Simulation summary

SnSe2 [C2221] by r²SCAN+D3(BJ) (remark: doubtful: it relaxed to a cell whose proportions differ from the given one's by over 8%) -> calculated direct band gap 1.342 eV; vs expt.: SnSe2 (CdI2 type (C6), P-3m1): smallest direct gap = 1.62 eV (direct transition, optical absorption)